First-principles data

Within r2SCAN+rVV10, Au3Zn in P63/mmc is found to have a formation energy of -0.12 eV per atom.
Within r2SCAN, ZrMo2N in P4/nmm is found to have a density of 8.812 g/cm³, a mean distance to the nearest neighbour of 2.339 Å, a lattice constant a of 3.189 Å, a lattice constant c of 11.01 Å and a mean distance from the Mo site to its first shell of neighbours of 2.678 Å.
Ta3 W2 in C2/m (in the unit cell of Nb2Ta3) was studied in r2SCAN, where its mean distance to the nearest neighbour equals 2.837 Å and its mean distance from the W site to its 8 nearest neighbours equals 2.853 Å.
Pt4AgTi5 in Pmmm was studied in HSE06, where its calculated band gap equals 0.00 eV.